Simulation summary

Within HSE06 hybrid DFT, O_i near the o-Hf<sub>0.5</sub>Zr<sub>0.5</sub>O<sub>2</sub>(100)/a-SiO<sub>2</sub> interface (0.4 Å into the orthorhombic Hf0.5Zr0.5O2 from interface 1, bonded to 1 Hf + 2 O at charge +2, bonded to 1 Hf + 1 Si + 1 Zr at charge -2) (remark: one site in one model; shallow levels aren't counted; the defect moves or rebonds away from this site; its depth differs with its charge) is found to have a q<sub>stable</sub> at E<sub>F</sub> = E<sub>VBM</sub> of orthorhombic Hf<sub>0.5</sub>Zr<sub>0.5</sub>O<sub>2</sub> of 2 e and a stable charge state (E<sub>F</sub> at CBM of orthorhombic Hf<sub>0.5</sub>Zr<sub>0.5</sub>O<sub>2</sub>) of -2 e.